{"formula": "α-cristobalite SiO2(101) with 4.9 single silanols per nm²", "case": "band of the O-H stretch of OH bonded to Hf (one mode per cell) at the reacting site after the step O-HfCl3* + H2O → O-HfCl2(OH)* + HCl (earlier: HfCl4 binds at O-H and loses Cl as HCl), 1.6 nm² cell", "xc": "DFT (PBEsol)", "remark": "the product may have lower forms", "average bond length for the stretching mode [Å]": 0.973}
{"formula": "reactant complex of the gas-phase abstraction Co(tmeda)Cl2 + H → Co(CH3N(CH2)CH2CH2N(CH3)CH3)Cl2 + H2", "case": "triplet; tmeda: tetramethylethylenediamine", "xc": "r2SCAN-D4//ωB97X-D3(BJ)", "remark": "not checked against measurements", "relative enthalpy at 298 K (vs. separated reactants) [kJ/mol]": -122.3}
{"formula": "amorphous indium zinc oxide with an atomic In:Zn ratio of 2:1", "case": "Zn atom (bonded to 5 O; 2.79 Å from the defect) at interstitial H (charge -1; as a hydroxyl; nearest metals In at 2.6 Å, Zn at 2.7 Å, In at 2.7 Å, In at 2.7 Å and Zn at 2.8 Å)", "xc": "LAK on r2SCAN geometries", "remark": "such values missed their lab check; a learned potential made the glass; it may ionize in a larger cell; metals trap two of the electrons, and in HSE06 such forms are almost never as stable as charge +1", "nuclear quadrupole coupling constant C_Q of ⁶⁷Zn [MHz]": 4.6}
{"formula": "amorphous indium gallium oxide with an atomic In:Ga ratio of 1:1", "case": "In atom (bonded to 5 O; 3.98 Å from the defect) at an O vacancy holding one H (charge -1; as H on metal; the missing O was bonded to 3 In and 1 Ga; nearest metals Ga at 1.7 Å, In at 1.8 Å, In at 2.5 Å, Ga at 3.6 Å and Ga at 3.7 Å)", "xc": "DFT (r2SCAN)", "remark": "not checked against measurements; a learned potential made the glass; metals trap two of the electrons, and in HSE06 such forms are almost never as stable as charge +1; without the cell's charged background, about 0.2 eV higher per unit of positive charge; with the core hole its sign may differ", "initial-state chemical shift of the In 1s binding energy from its mean in the defect-free film [eV]": 0.42, "In 1s binding energy shift in the initial-state approximation, relative to the same atom without the defect [eV]": 0.02}